Computed values

crystal  space group  functional  remark  electron effective mass m* [m_0]
SrCaMo2O8  I-4  PBEsol+U  doubtful  2.87